Calculated properties

Compound	Space group	Case	Functional	Remark	Result
intermetallic Be2Hf	P6/mmm	+2.25% uniaxial strain along [11-20]	r2SCAN	-	density of electronic states g(E) within roughly 0.2 eV on either side of the Fermi level 0.491 states/eV per atom; average electron speed at the Fermi level 5.480 10⁵ m/s; strain energy 4.739 meV atom⁻¹; uniaxial tensile stress (negative in compression) 5.254 GPa
rutile-type PdF2	P42/mnm	-	BLYP	-	density of electronic states g(E) within roughly 0.2 eV on either side of the Fermi level 0.810 states/eV per atom
intermetallic La3Mg4Lu	P4/mmm	-	SCAN+rVV10	-	density of electronic states g(E) within roughly 0.2 eV on either side of the Fermi level 1.036 states/eV per atom
NbReS4 (niobium rhenium sulfide)	R3m	-	r²SCAN+D3(BJ)	-	density of electronic states g(E) within roughly 0.2 eV on either side of the Fermi level 0.617 states/eV per atom
Au4CuAg4	I-42m	-	PBEsol	-	density of electronic states g(E) within roughly 0.2 eV on either side of the Fermi level 0.273 states/eV per atom
intermetallic Ir4CuZnGa2	P4/mmm	-	WC	-	density of electronic states g(E) within roughly 0.2 eV on either side of the Fermi level 0.623 states/eV per atom
intermetallic Nb2TaAu2	I4/mmm	on the lattice of Nb2VAu2	r²SCAN+SOC	-	density of electronic states g(E) within roughly 0.2 eV on either side of the Fermi level 0.658 states/eV per atom
CuAl2Se4 (copper aluminum selenide)	R-3m	-	r²SCAN+rVV10	doubtful	density of electronic states g(E) within roughly 0.2 eV on either side of the Fermi level 0.333 states/eV per atom
NbSnPtTe6 (niobium tin platinum telluride)	R3	-1% biaxial strain in the (0001) plane	r²SCAN+SOC	-	density of electronic states g(E) within roughly 0.2 eV on either side of the Fermi level 0.447 states/eV per atom
HfTiCSi	Pm	+3% biaxial strain in the (100) plane	r2SCAN	-	density of electronic states g(E) within roughly 0.2 eV on either side of the Fermi level 0.387 states/eV per atom; strain energy 24.14 meV atom⁻¹; ⟨σ_∥⟩ (tension positive) 8.526 GPa
PbHgTe2 (lead mercury telluride)	Amm2	-	LDA	-	density of electronic states g(E) within roughly 0.2 eV on either side of the Fermi level 0.588 states/eV per atom
intermetallic FeCo2Ga	Fm-3m	-1.6% biaxial strain in the (001) plane	PBEsol	-	density of electronic states g(E) within roughly 0.2 eV on either side of the Fermi level 0.314 states/eV per atom; average electron speed at the Fermi level 5.431 10⁵ m/s; spin polarization near E_F 37.67 %; largest local spin magnetic moment μ_spin 2.710 Bohr magnetons; strain energy 4.376 meV atom⁻¹; ⟨σ_∥⟩ (tension positive) -3.545 GPa
ZrTaSe2Te2	P-3m1	-	OFR2	-	density of electronic states g(E) within roughly 0.2 eV on either side of the Fermi level 0.479 states/eV per atom
intermetallic AuPt5	C2/m	at 16 GPa	HSE06	-	density of electronic states g(E) within roughly 0.2 eV on either side of the Fermi level 0.967 states/eV per atom
Sn2ZrS4Te2	P-3m1	-	SCAN	-	density of electronic states g(E) within roughly 0.2 eV on either side of the Fermi level 0.263 states/eV per atom
intermetallic Hf5Mn4Cu	P4/mmm	+2.4% uniaxial strain along [110], other dimensions held	HSE06	-	density of electronic states g(E) within roughly 0.2 eV on either side of the Fermi level 0.565 states/eV per atom; spin polarization near E_F -39.00 %; largest local spin magnetic moment μ_spin 3.489 Bohr magnetons